According to SG4, the W-Ag compound WAg$_{3}$ (Pmmm, #47) has a lowest optical phonon at the zone centre (negative if imaginary) of 56.19 cm⁻¹.
At the GFN1-xTB (tight binding) level, C5 Si4 Ti1 (I$\bar{4}$, #82) (remark: doubtful) shows a hole mass (harmonic mean over directions) of 1.908 m_e.
At the SCAN+rVV10 level, Cl3 F1 Rb2 Ta1 (Immm, #71) (remark: doubtful: it includes the strain energy of another functional's geometry) shows a formation energy of -1.69 eV per atom.
According to PBEsol, the Ag-Zn-In compound AgZnIn (F$\bar{4}$3m, #216) (remark: without LO-TO splitting) has a highest zone-center phonon of 155 cm⁻¹.
According to TASK, Au$_{2}$CdI$_{4}$ (gold cadmium iodide) (P$\bar{4}$2m, #111) has a hole mass (harmonic mean over directions) of 0.593 m_e.
At the PBEsol level, the Zr-In-Zn compound Zr$_{3}$In$_{2}$Zn (P4/mmm, #123) shows an elastic constant C33 of 149.6 GPa, an elastic constant C44 of 80.69 GPa, a Drude plasma energy (mean over directions) of 3.775 eV, a Drude plasma energy (in the basal plane) of 4.370 eV, a Drude plasma energy (along c) of 2.137 eV and a resistivity times mean free path, ρλ (mean over directions) of 16.08 10⁻¹⁶ Ω m².
According to PBEsol, the Ca-Zn-Ag-In compound CaZnAgIn (F$\bar{4}$3m, #216) has a volume of 20.2 Å³ per atom.
According to HSE06, MgK$_{2}$ZnF$_{6}$ (magnesium potassium zinc fluoride) (Fm$\bar{3}$m, #225) has an electron effective mass of 0.52 electron masses.
According to r2SCAN, TlPbBr3 (R3c) has a static dielectric constant of 21.5.
At the HSE06 level, the Rh-Sn compound RhSn$_{2}$ (Fm$\bar{3}$m, #225) (remark: without LO-TO splitting) shows a highest zone-center phonon of 165 cm⁻¹.
According to HSE06, C1 N3 Ta3 V1 (P3m1, #156) (on the lattice of VW3CN3) has a density of states within about 0.2 eV of the Fermi level of 0.261 states/eV per atom.
According to r2SCAN, KRuSe$_{2}$ (potassium ruthenium selenide) (R3m, #160) has a density of 5.401 g/cm³, a mean distance to the nearest neighbour of 2.693 Å, a lattice constant a of 3.859 Å, a lattice constant c of 21.32 Å and a mean distance from the Ru site to its 6 nearest neighbours of 2.537 Å.
According to PET-OMAD-S (machine-learned potential), V3GaC2 (P63/mmc) has a volume of 10.7 Å³ per atom.
According to r2SCAN+D4, ordered In$_{0.2}$Ga$_{0.8}$P (I$\bar{4}$m2, #119) has a formation energy of -0.47 eV per atom.
According to HSE06, the Ti-Sn compound Ti$_{3}$Sn (Pm$\bar{3}$m, #221) (-1.6% biaxial strain in the (001) plane) has a theoretical band gap of 0.00 eV.
According to sX-LDA, the Zr-Pd-Cd compound ZrPd$_{2}$Cd (Fm$\bar{3}$m, #225) (on the lattice of ZrPd2In) has a density of states within about 0.2 eV of the Fermi level of 0.656 states/eV per atom and a mean Fermi velocity of 5.008 10⁵ m/s.